Formula, Space group, Case, Theory, Remark, Result
LiPd2Sn, "Fm-3m, #225", -, RPBE, not checked against measurements; the lattice has imaginary phonons at 295 K in one or more functionals, "specific Sharvin conductance, (001) plane 0.876 ×10¹⁵ S/m²; specific Sharvin conductance, (110) plane 0.861 ×10¹⁵ S/m²; specific Sharvin conductance, (111) plane 0.877 ×10¹⁵ S/m²; orientation-averaged ballistic conductance per unit area 0.869 ×10¹⁵ S/m²"
Rh(PF3)2 on Rh(211), -, -, RPBE//rev-vdW-DF2, "the same calculation in rev-vdW-DF2 missed its lab check; some starts fell apart, so it may be short-lived", formation energy w.r.t. Rh(s) + HF(g) + PH3(g) + H2(g) -3.97 eV
conversion of adsorbed CCCHCHCCHO and adsorbed oxygen into adsorbed CCCHCHCCO and adsorbed OH on Mo(111), -, -, rev-vdW-DF2, not checked against measurements, reaction energy with each species adsorbed separately 0.05 eV
the aqueous cleavage of the Si-O bond of Si(OSiH3)2Cl-OSiH3 (a cluster model of SiO2) by water (helped by H3PO4), -, "3 further explicit waters, etchant at 1 mol/L, associative path", ωB97M-V/SMD//B3LYP-D4, this method missed its lab check, gas-phase electronic term ΔE‡_gas of the Gibbs energy of activation at 25 °C -7.1 kJ mol⁻¹; continuum solvation correction ΔΔG_solv to the free-energy barrier at 25 °C 16.9 kJ mol⁻¹; ZPE part of the Gibbs barrier (25 °C) 3.6 kJ mol⁻¹; thermal enthalpy correction to ΔG‡ (excluding ZPE) at 25 °C -6.0 kJ mol⁻¹; −TΔS‡ at 25 °C 75.2 kJ mol⁻¹
F-covered amorphous Al2O3 (7.2 F atoms/nm²), -, "ligand transfer F* + SiCl4 → Cl* + SiFCl3, which hands Cl to a top Al atom (originally bonded to 2 O and 2 F), 1.11 nm² cell", transition-state theory on r2SCAN+rVV10, "this method missed its lab check on barriers; one patch of a glass that a learned potential made; the surface is metastable, as it has a lower form", "common logarithm of the reaction frequency per free site in s⁻¹ at 150 °C, gas supplied at 1 Torr -1.4; common logarithm of the reaction frequency per free site in s⁻¹ at 250 °C, gas supplied at 1 Torr -0.9; common logarithm of the reaction frequency per free site in s⁻¹ at 350 °C, gas supplied at 1 Torr -0.6; log10 k (k in s⁻¹) at 150 °C, starting from the adsorbed state 3.9; log10 k (k in s⁻¹) at 250 °C, starting from the adsorbed state 5.4; log10 k (k in s⁻¹) at 350 °C, starting from the adsorbed state 6.4"
O-atom loss on electron ionization of gaseous NbOF (products: NbF⁺ + O + 2 e⁻), -, -, B2GP-PLYP-D3(BJ)//ωB97X-D3(BJ), not checked against measurements; an electronic state is unsure, thermochemical onset at 0 K 14.98 eV
CH3CH2CH2* → CH3CHCH2* + H* on the Si-terminated TaSi2(10-12) surface, -, -, RPBE//rev-vdW-DF2, not checked against measurements, reaction energy with each species adsorbed separately 0.54 eV
monoclinic HfO2, P21/c, "C on O's site next to interstitial F, charge 0, spin 1/2, on the O site with 3 Hf at a mean 2.08 Å, about C1 symmetry, nucleus: C with 1 O at 1.44 Å and 3 Hf at 2.21 to 2.53 Å, part of the defect and with the most spin", HSE, "a lower, rearranged state exists", isotropic ¹³C hyperfine coupling constant 65.0 MHz; ¹³C anisotropic hyperfine parameter b (A∥ = a + 2b) 63.4 MHz; Voronoi spin population of the atom 0.681 electrons; s-projected spin magnetization within the atom's PAW sphere 0.021 electrons; PAW-sphere p spin population of the atom 0.339 electrons
amorphous phase of In-Ga-Zn-O with 10:1:1 cation stoichiometry, -, "O atom (bonded to 2 In and 1 Ga; 2.84 Å from the defect) at an O vacancy holding one H (charge +1; as H on metal; the missing O was bonded to 2 In, 1 Ga and 1 Zn; nearest metals In at 2.1 Å, Zn at 2.2 Å, In at 2.2 Å, Ga at 2.4 Å and In at 3.6 Å)", r²SCAN, such values missed their lab check; a learned potential made the glass, C_Q(¹⁷O) 5.41 MHz; ηQ 0.32
clean (0001) facet of Ru, -, "reaction Ru(EtCp)(dmpd) → C14H19Ru* + H* (by C-H scission; Ru(EtCp)(dmpd) = (2,4-dimethylpentadienyl)(ethylcyclopentadienyl)ruthenium) at a full inhibitor layer of butanal (bound by butanal → C4H7O* + ½ H2; 3.8 per nm²), less one molecule per cell,, 1.57 nm² cell", r2SCAN+rVV10, not checked against measurements, "transition-state energy referenced to the reactants at infinite separation -0.17 eV; activation barrier relative to the adsorbed state 0.59 eV; shift of the transition-state energy by the inhibitor, inhibited less uninhibited surface, each at its best site 1.48 eV; adsorbed-product state energy with respect to the isolated reactants -0.98 eV"
O_i in amorphous InGaZnO4 generated with a cooling rate of 3 K/ps, -, "at a site where it rests at charge 0 as a peroxide ion, with O bonded to Ga at 2.06 Å, In at 2.37 Å, In at 2.44 Å, and O bonded to Ga at 1.86 Å, In at 2.44 Å", HISS, "a learned potential made the glass; not checked against measurements, and a related check on crystals missed; a single hole may be bound too weakly; one site in one model", E_CBM - E(-2/-1) 1.75 eV; E(-2/-1) - E_VBM 1.75 eV
gas-phase dissociative electron attachment e⁻ + SnCl2(OiPr) → SnCl(OiPr) + Cl⁻, -, -, B2GP-PLYP-D3(BJ)//ωB97X-D3(BJ), not checked against measurements, thermochemical onset at 0 K -1.80 eV
AlN(0001) surface terminated by NH2 on three quarters of the top Al and by NH3 on the remaining quarter, -, "reaction N-H* + RuCpEt(CO)2 → N-Ru(C5H5)(CO)2* + C2H6 (RuCpEt(CO)2 = dicarbonyl(cyclopentadienyl)(ethyl)ruthenium), 1.00 nm² cell", r2SCAN+rVV10, this method missed its lab check on barriers; a lower path may exist; the polar slab has an unscreened field, activation barrier relative to the adsorbed state 2.90 eV; transition-state energy referenced to the reactants at infinite separation 2.24 eV
V2N, "P-31m, #162", interstitial hydrogen diffusion, PBEsol on rescaled r2SCAN geometries, not checked against measurements; reaching this path from the most stable site may cost more, classical energy barrier to three-dimensional migration (no ZPE) 1.32 eV; ZPE-corrected 3D migration barrier (ZPE from r2SCAN) 1.38 eV
the gas-phase oxidative addition IrCp(CO) + SiH4 → IrH(SiH3)Cp(CO), -, -, PW6B95-D3(BJ)//ωB97X-D3(BJ), the same calculation in ωB97M-V missed its lab check on transition metals' reaction enthalpies; strong spin-orbit coupling is left out, enthalpy change from reactants to products at 298 K -283.1 kJ mol⁻¹
bare Cu(111), -, "reaction Ru(EtCp)2 → C14H17Ru* + H* (by C-H scission; Ru(EtCp)2 = bis(ethylcyclopentadienyl)ruthenium) at a full inhibitor layer of butylamine (bound by BuNH2 → C4H10N* + ½ H2; 6.1 per nm²), less one molecule per cell,, 1.48 nm² cell", r2SCAN+rVV10, an unconfirmed saddle, "qB(reacting Cu, TS) from Bader charge analysis 0.19 e; qB(reacting C, TS) from Bader charge analysis -0.18 e; qB(reacting H, TS) from Bader charge analysis -0.15 e"
lone Sb atom on a substrate-free pristine 1H-NbS2 single layer, -, "where it lands, in a periodic sheet of 48 atoms", rev-vdW-DF2, -, E_vac − EF on the atom's side 5.44 eV
AlSb, "F-43m, #216", "Si_Sb at the ISF on the (111) plane, charge -1", PBEsol on rescaled r2SCAN geometries (VASP), not checked against measurements; uncertain by about 0.005 eV from the potential step across the fault, "dopant segregation energy at the site closest to the fault plane, taken from the side of the polar fault with the lower dopant energy, negative values meaning segregation is favored 0.032 eV; dopant segregation energy at the most favorable site near the fault, taken from the side of the polar fault with the lower dopant energy, negative values meaning segregation is favored 0.009 eV"
an O vacancy near the interface of monoclinic HfO2(001) on amorphous SiO2, -, "1.5 Å into the monoclinic HfO2 from interface 1, at a site bonded to 3 Hf", HSE, one site in one model; this method missed its lab check, effective Hubbard correlation energy U of the defect at charge +1 0.59 eV; effective Hubbard correlation energy U of the defect at charge 0 1.45 eV; effective Hubbard correlation energy U of the defect at charge -1 0.46 eV
elementary step cyclo[C(CCH)CCHCHCH]* → cyclo[C(CC)CCHCHCH]* + H* on the Al/Co-terminated CoAl(110) surface, -, -, r2SCAN+rVV10//rev-vdW-DF2, the same calculation in rev-vdW-DF2 missed its lab check; the slab's lower magnetic state isn't used, reaction barrier measured from the adsorbed reactant 1.08 eV
"F-covered α-cristobalite SiO2(101), 4.9 F per nm²", -, "ligand transfer F* + AlCl(CH3)2 → CH3* + AlFCl(CH3), which hands CH3 to a top Si atom (originally bonded to 3 O and 1 F), 1.63 nm² cell", RPBE//r2SCAN+rVV10, r2SCAN+rVV10 missed its lab check on barriers; a higher saddle may lie on the way, "Ea from the adsorbed state 0.97 eV; energy of the TS referenced to the separated reactants 1.13 eV; backward barrier from an intermediate 1.55 eV; highest overall barrier between any state and a later state, with the desorption step counted 1.13 eV"
hydrogen-covered silicon (001) 2×1 surface, -, "reaction GeH2(g) + H* → GeH3* (insertion in a surface bond) at a surface Ge atom next to Ge, 2.36 nm² cell", rev-vdW-DF2//r2SCAN+rVV10, not checked against measurements, "Ea from the adsorbed state 0.11 eV; apparent barrier referenced to separated reactants -0.89 eV; backward barrier from an intermediate 1.24 eV; maximum uphill energy along the reaction pathway, from any state to any later one 0.11 eV"
"HCHO adsorbed on Si(100)-(2×1), with one OH and one H on each dimer, and every OH on the same side of the row", -, "coverage 0.85 per nm², intact", HSE06-D3//r2SCAN+rVV10, "not checked against measurements; at best metastable, as a reacted form is lower in r2SCAN+rVV10", "energy of adsorption, negative when adsorption is favorable -0.50 eV"
amorphous phase of In-Ga-Zn-O with 1:1:2 cation stoichiometry, -, "O atom (bonded to 2 In and 1 Ga; 3.49 Å from the defect) at interstitial H (charge -1; as H on metal; nearest metals Zn at 1.5 Å, In at 2.0 Å, In at 3.3 Å, Zn at 3.6 Å and In at 3.7 Å)", LAK on r2SCAN geometries, such values missed their lab check; a learned potential made the glass; usually not the lowest form at this charge; includes a lasting rearrangement of the glass, C_Q(¹⁷O) 4.88 MHz